Simulation summary

With r²SCAN, we obtain for an O atom (bonded to 2 In and 1 Ga; 2.73 Å from the defect) at an O vacancy with one H 4.4 Å away (charge +1; as H on metal; the missing O was bonded to 1 In and 2 Ga; the metals nearest to the vacant site are Ga at 2.1 Å, Ga at 2.5 Å, In at 2.7 Å, In at 3.1 Å and Ga at 3.2 Å) in a-InGaO (In:Ga = 2:1) (remark: such values missed their lab check; a learned potential made the glass) a quadrupole coupling C_Q of ¹⁷O of 5.04 MHz and a field-gradient asymmetry η of 0.53.
Calculations on Pd at the In position in bixbyite In2O3 (Ia-3) (In site in a shell of 6 O, mean radius 2.18 Å, charge states +1 and 0 with net moments of 0 μB and 1 μB respectively) with HISS (remark: the host also self-traps holes; such values missed their lab check) yield a vertical emission energy if radiative (hole capture at charge 0) of 1.13 eV.
With r²SCAN, we obtain for an In atom (bonded to 5 O; 2.55 Å from the defect) at an O vacancy holding one H (charge -1; as H on metal; the missing O was bonded to 3 In and 1 Ga; nearest metals In at 1.6 Å, Ga at 1.7 Å, In at 2.4 Å, In at 2.4 Å and Ga at 3.6 Å) in a-InGaO (In:Ga = 1:1) (remark: such values missed their lab check, which had only other elements; a learned potential made the glass; metals trap two of the electrons, and in HSE06 such forms are almost never as stable as charge +1) a quadrupole coupling C_Q of ¹¹⁵In of -189 MHz and a field-gradient asymmetry η of 0.46.
Calculations on the etch step (*N)2(*NH)Si(OH) + H2O(g) + H2O(g) → (*N)2Si(OH)2···*NH2 + H2O(g) (H2O adding across the Si-N back bond (to *NH), with a second H2O as the proton's relay) on β-Si3N4(0001) with OH and NH coverages of 6.0 and 6.0 nm⁻² (lateral cell size: 1.50 nm²) with r2SCAN+rVV10 (remark: the surface is metastable, as it has a lower form; charges from the smooth valence density) yield a Bader charge of the reacting Si atom at the transition state of 3.13 e and a Bader charge of the reacting N atom at the transition state of -1.86 e.